Simulation summary

EuPb3 (P4/mmm) by DFT (PBEsol) → unit-cell edge length a 4.858 Å, c-axis lattice parameter 4.826 Å, mass per unit volume 11.28 g/cm³, average nearest-neighbor distance 3.424 Å, minimum first-shell distance around Eu 3.424 Å, longest Eu–X distance (X = first-shell neighbor) 3.435 Å